Simulation summary

monoclinic zirconium oxide, complex of a nitrogen atom occupying an oxygen lattice site and a fluorine interstitial (N_O–Fᵢ), charge -1, spin 1/2, on the O site with 3 Zr at a mean 2.09 Å, about C1 symmetry, nucleus: Zr with 6 O at 2.05 to 2.32 Å and 1 N at 2.18 Å, 2.18 Å from the atom with the most spin; PBEsol on HSE06 geometries (remark: this charge is never the stable one; the isotropic part lacks core polarization); ⁹¹Zr dipolar hyperfine term T (A∥ = a_iso + 2T) 0.32 MHz